transition state of the gas-phase oxidative addition Rh(hfac)(CO) + N2H4 → Rh(hfac)(NH2)2(CO), singlet path; hfac: hexafluoroacetylacetonate | ωB97X-D3(BJ) (remark: spin-contaminated) | breaking-bond distance r(N–N): 1.96 Å | Mayer bond-order index for the dissociating N-N bond: 0.58 | Rh-N distance of the shorter forming bond: 1.97 Å | Mayer bond order of the shorter incipient Rh-N bond: 0.78 | TS Rh-N distance (longer forming bond): 2.28 Å | Mayer bond order for the longer incipient Rh-N bond: 0.50